DFT results

Within VASP (PBEsol with hybrid band edges), silver-doped ZnSe with a dopant concentration of 10^20.7 cm⁻³, annealed at 500 °C after growth at 1000 °C, an anion share of 1 and a hydrogen partial pressure of 10^−1 bar is found to have a base-10 logarithm of the hole concentration per cm³ of 14.09, an acceptor level E_A of 0.355 eV and a supersaturation Δμ of 0.269 eV.
Within VASP (PBEsol), a 4H-SiC crystal grown at 1600 °C (anion share 0.7) with Al incorporated at 10^18.7 cm⁻³ is found to have a base-10 logarithm of the hole concentration per cm³ of 17.99, a log₁₀ of the concentration of compensating charges in cm⁻³ of 13.03 and a supersaturation Δμ of -0.888 eV.
Si grown at 600 °C and doped with Ga to 10^18.8 cm⁻³ was studied in VASP (PBEsol with hybrid band edges), where its base-10 logarithm of the hole concentration per cm³ equals 18.71, its log₁₀ of the concentration of compensating charges in cm⁻³ equals 12.37 and its supersaturation Δμ equals 0.0895 eV.
Within VASP (PBEsol), Na-doped SnSe (10^19.75 cm⁻³) grown at 700 °C with an anion share of 1 is found to have a base-10 logarithm of the hole concentration per cm³ of 20.50, a log₁₀ of the concentration of compensating charges in cm⁻³ of 15.73, a log10 dopant solubility [cm^-3] of 20.87 and a supersaturation Δμ of -0.381 eV.
Within VASP (PBEsol with hybrid band edges), germanium-doped GaSb with a dopant concentration of 10^20.45 cm⁻³, annealed at 350 °C after growth at 520 °C, an anion share of 0 and a hydrogen partial pressure of 10^−3 bar is found to have a base-10 logarithm of the hole concentration per cm³ of 20.22, a log10 dopant solubility [cm^-3] of 20.27 and a supersaturation Δμ of 0.0443 eV.
Nb-doped MoSe2 (10^20.55 cm⁻³) grown at 900 °C with an anion share of 0.7 was studied in our DFT code (r2SCAN), where its base-10 logarithm of the hole concentration per cm³ equals 20.55, its log10 dopant solubility [cm^-3] equals 20.85 and its supersaturation Δμ equals -0.178 eV.
Within VASP (PBEsol with hybrid band edges), gallium-doped germanium with a dopant concentration of 10^20.5 cm⁻³, grown at 750 °C under a hydrogen partial pressure of 10^0 bar is found to have a base-10 logarithm of the hole concentration per cm³ of 20.50.
Within VASP (PBEsol with hybrid band edges), Na-doped SnS (10^19.5 cm⁻³) grown at 700 °C with an anion share of 0.85 is found to have a base-10 logarithm of the hole concentration per cm³ of 19.81, an acceptor level E_A of 0.00140 eV, a log₁₀ of the concentration of compensating charges in cm⁻³ of 15.09 and a supersaturation Δμ of -0.401 eV.
Within VASP (PBEsol), Nb-doped MoS2 (10^20 cm⁻³) grown at 900 °C with an anion share of 0.75 is found to have a base-10 logarithm of the hole concentration per cm³ of 20.00, a log10 dopant solubility [cm^-3] of 20.81 and a supersaturation Δμ of -0.484 eV.
zinc-doped GaP with a dopant concentration of 10^18.75 cm⁻³, annealed at 475 °C after growth at 1000 °C, an anion share of 0.75 and a hydrogen partial pressure of 10^−1 bar was studied in VASP (PBEsol with hybrid band edges), where its base-10 logarithm of the hole concentration per cm³ equals 18.58, its acceptor level E_A equals 0.0451 eV, its log₁₀ of the concentration of compensating charges in cm⁻³ equals 17.87 and its supersaturation Δμ equals -0.331 eV.
Within our DFT code (r2SCAN), Nb-doped MoTe2 (10^20.46 cm⁻³) grown at 800 °C with an anion share of 0.4 is found to have a base-10 logarithm of the hole concentration per cm³ of 20.46, an acceptor level E_A of 0.0649 eV, a log10 dopant solubility [cm^-3] of 21.07 and a supersaturation Δμ of -0.282 eV.
C-doped GaAs (10^19.25 cm⁻³) grown at 725 °C with an anion share of 0 was studied in VASP (PBEsol with hybrid band edges), where its base-10 logarithm of the hole concentration per cm³ equals 18.72, its acceptor level E_A equals 0.0205 eV, its log₁₀ of the concentration of compensating charges in cm⁻³ equals 18.62 and its supersaturation Δμ equals 1.33 eV.
Within VASP (PBEsol with hybrid band edges), Na-doped ZnTe (10^20.2 cm⁻³) grown at 700 °C with an anion share of 0.1 is found to have a base-10 logarithm of the hole concentration per cm³ of 15.48, an acceptor level E_A of 0.0447 eV, a log₁₀ of the concentration of compensating charges in cm⁻³ of 18.89 and a supersaturation Δμ of 0.284 eV.
Zn-doped GaAs (10^17.4 cm⁻³) grown at 400 °C with an anion share of 0.5 was studied in HSE (33% exact exchange) defect energies in mass action, where its base-10 logarithm of the hole concentration per cm³ equals 17.36, its log10 dopant solubility [cm^-3] equals 18.82 and its supersaturation Δμ equals -0.384 eV.
N-doped Cu2O (10^15 cm⁻³) grown at 900 °C with an anion share of 0 was studied in VASP (PBEsol with hybrid band edges), where its base-10 logarithm of the hole concentration per cm³ equals 16.42 and its log₁₀ of the concentration of compensating charges in cm⁻³ equals 18.88.
Within HSE (33% exact exchange) defect energies in mass action, beryllium-doped GaAs with a dopant concentration of 10^17 cm⁻³, annealed at 550 °C after growth at 650 °C, an anion share of 0.4 and a hydrogen partial pressure of 10^−1 bar is found to have a base-10 logarithm of the hole concentration per cm³ of 16.98 and a supersaturation Δμ of -0.882 eV.
Within our DFT code (r2SCAN), GaP, doped with 10^20.52 cm⁻³ Zn and 10^17.3 cm⁻³ S, grown at 1000 °C with anion share 0.6 is found to have a base-10 logarithm of the hole concentration per cm³ of 20.50, a log₁₀ of the concentration of compensating charges in cm⁻³ of 18.65, a log10 dopant solubility [cm^-3] of 20.40 and a supersaturation Δμ of 0.0647 eV.
SnO, doped with 10^18.8 cm⁻³ Na, grown at 500 °C with anion share 1 was studied in our DFT code (r2SCAN), where its base-10 logarithm of the hole concentration per cm³ equals 19.38, its acceptor level E_A equals 0.0606 eV and its supersaturation Δμ equals -0.213 eV.
Within our DFT code (r2SCAN), Ge co-doped with Ga (10^20.45 cm⁻³) and Sn (10^20 cm⁻³) and grown at 900 °C is found to have a base-10 logarithm of the hole concentration per cm³ of 20.45, a log10 dopant solubility [cm^-3] of 20.94 and a supersaturation Δμ of -0.377 eV.
Within VASP (PBEsol), P-doped GaSe (10^18 cm⁻³) grown at 900 °C with an anion share of 0.75 is found to have a base-10 logarithm of the hole concentration per cm³ of 17.39, an acceptor level E_A of 0.102 eV, a log₁₀ of the concentration of compensating charges in cm⁻³ of 17.49 and a supersaturation Δμ of -0.121 eV.
Within HSE (33% exact exchange) defect energies in mass action, Zn-doped GaSb (10^20.15 cm⁻³) grown at 700 °C with an anion share of 0.75 is found to have a base-10 logarithm of the hole concentration per cm³ of 20.15 and a supersaturation Δμ of -0.264 eV.
Within VASP (PBEsol with hybrid band edges), 1000 °C-grown ZnTe + 10% ZnSe alloy (anion share 0.4, Na dopant at 10^20.3 atoms/cm³) is found to have a base-10 logarithm of the hole concentration per cm³ of 17.02, a log₁₀ of the concentration of compensating charges in cm⁻³ of 19.35 and a supersaturation Δμ of 0.213 eV.
Within VASP (PBEsol with hybrid band edges), Nb-doped WS2 (10^20.7 cm⁻³) grown at 1100 °C with an anion share of 1 is found to have a base-10 logarithm of the hole concentration per cm³ of 20.70 and a supersaturation Δμ of 0.197 eV.
B-doped diamond (C) grown at 1700 °C with a dopant concentration of 10^20.05 cm⁻³ was studied in HSE (25% exact exchange, 33% in cubic BN) defect energies in mass action, where its base-10 logarithm of the hole concentration per cm³ equals 18.89, its log10 dopant solubility [cm^-3] equals 19.82 and its supersaturation Δμ equals 0.175 eV.